r2SCAN run on Re6OsIr (P-6m2) finished: net magnetic moment μ = 0.00 μB/atom
r2SCAN run on orthorhombic Ag3PbGe4P6 (#42) finished: E_f = -0.05 eV atom⁻¹
HSE06 run on cubic Ta6O7 (#225) finished: calculated band-gap energy = 0.00 eV
Boltzmann equation in r2SCAN+rVV10 run on cubic antiperovskite Sr3SbN finished: ratio of κL in the most conductive direction to that in the least conductive at 300 K (Boltzmann transport, r²SCAN) = 1.00, κ_lat along the lowest-conductivity axis (T = 300 K, BTE, r²SCAN) = 2.78 W/(m·K), mean relative phonon linewidth at 300 K (dispersion-corrected r2SCAN) = 3.4 %, average κL at 300 K (BTE, r2SCAN) = 2.78 W/(m·K)